First-principles data

When the reaction Ru(acac)* + H* → Ru* + Hacac* on Al-terminated RuAl(100) (Hacac: acetylacetone (enol), acac: acetylacetonate) is calculated with r²SCAN+rVV10//rev-vdW-DF2 (remark: the same calculation in rev-vdW-DF2 missed its lab check; the barrier may be far too high, as the path may not begin at the reactant's lowest pose; only an estimate, as no saddle converged), the activation barrier from the separately adsorbed reactants is 1.80 eV.
When tricarbonyl(trimethylenemethane)ruthenium adsorbed on a full inhibitor layer of acetic acid (bound by AcOH → C2H3O* + O* + ½ H2; 3.9 per nm²), less one molecule per cell, on Mo (110), bare (lateral cell area: 1.54 nm²) is calculated with transition-state theory on rev-vdW-DF2//r²SCAN+rVV10 (remark: not checked against measurements; it binds more strongly between the inhibitors; rates may be too high at low temperature; with estimated vibrations), the log10 of the rate constant of molecular desorption in s⁻¹ (150 °C) is 12.4.
We ran optB88-vdW//rev-vdW-DF2 on the reaction RuCp2(g) + 10 O2(g) → Ru(s) + 10 CO2(g) + 5 H2(g) (remark: this method missed its lab check, putting depositions too far uphill) and found that its electronic reaction energy is -40.96 eV, its reaction free energy with each gas at 1 bar (200 °C) is -43.59 eV, its reaction free energy with each gas at 1 bar (300 °C) is -44.02 eV and its reaction free energy with each gas at 1 bar (400 °C) is -44.48 eV.
We ran HSE06 on a silicon–oxygen divacancy (V(Si)–V(O)) in alpha-quartz silica (overall spin moment 0 μB when the defect charge is 0, 1 μB when it is -1, metastable arrangement when it is -1) (remark: a lower electronic state was found; one vibration describes it poorly; such values missed their lab check) and found that its Huang Rhys factor (charge 0, from the geometry of charge -1) is 79, its effective phonon energy (charge 0, along the 0/-1 configuration coordinate) is 37 meV, its Huang Rhys factor (charge -1, from the geometry of charge 0) is 250 and its effective phonon energy (charge -1, along the 0/-1 configuration coordinate) is 16 meV.